First-principles data

Compound, Symmetry, Case, Method, Remark, Density of states within about 0.4 eV of the Fermi energy [states/eV per atom]
tetragonal AlGaP2, P4/mmm, "neutral P self-interstitial (P_i), 32-atom simulation cell", DFT-PBEsol, -, 0.300
monoclinic ZrTiGe2Si2, C2, -, DFT (r2SCAN), -, 0.331
rhombohedral CSi3, R-3m, "substitutional H impurity at the C site (H_C), 1 out of 8", DFT-PBE, doubtful, 0.218
rhombohedral AgSnSe2, R-3m, "substitutional Cl impurity at the Se site (Cl_Se), 1 out of 14", AM05, -, 0.291
T2-V5B2Si, -, "substitutional Nb impurity at the vanadium site (Nb_V) (14-fold site), 5% Nb doping", DFT-PBEsol, -, 0.481
monoclinic MoReS3Se, Pm, "substitutional Cl impurity at the S site (Cl_S) (site 3 of 6), 16.7% Cl doping", r²SCAN+rVV10, -, 0.406
tetragonal LaBC, I4mm, -, LAK, -, 0.321
trigonal GaAl5N5P, P3m1, "substitutional Hg impurity at the Al site (Hg_Al) (site 2 of 5), 1 out of 15", DFT (r2SCAN), -, 0.027
NbMo3S4Se4, Pm, -, DFT (LDA), -, 0.324
hexagonal TaMoSe4, P-6m2, "neutral Mo vacancy defect (Vac_Mo), 24-atom simulation cell", DFT (LDA), -, 0.723
fluorite-type LuH2, Fm-3m, "neutral H interstitial, 24-atom cell", DFT-PBE, -, 0.176
orthorhombic ThWB4, Cmmm, -, DFT (r2SCAN), -, 0.296